Calculations on the etch step (*Ge)(*Si)SiF2 + HF(g) + H2O(g) → (*Ge)SiF3 + *SiH + H2O(g) (HF breaking the Si-Si back bond, with H2O as the proton's relay; once the site has reacted with 1 HF) on Si0.5Ge0.5(100)-(2×1), with one H on each dimer atom (at the Si that starts bonded to F at 1.60, F at 1.61, Si at 2.35 and Ge at 2.39 Å, whose 2.35 Å bond breaks, 1.22 nm² cell) with HSE06-D3(BJ)//r²SCAN+rVV10 (remark: not checked against measurements; one random arrangement of the alloy) yield a pre-reaction coadsorption energy of the two molecules (negative values indicate binding) of -0.74 eV, an energy of reaction for infinitely separated reactants and products of -1.09 eV, an energy of reaction from infinitely separated reactants to surface-bound products prior to desorption of -1.18 eV and a desorption energy E_des of the volatile product of 0.09 eV. Calculations on the etch step *GaCl2 + *N + HF(g) + H2O(g) → *GaCl2-F + *N-H + H2O(g), where F is shared with Ga (HF splitting its H-F bond over GaCl2 and N, with H2O as the proton's relay) on 3/4-ML Cl-covered GaN(0001) (ML = one Cl per top Ga) (surface area of 1.05 nm² per cell) with ωB97M-V//r²SCAN+rVV10 (remark: not checked against measurements; other bonds change too; the polar slab has an unscreened field) yield a ΔEco-ads of the two molecules prior to reaction (negative means binding) of -1.56 eV.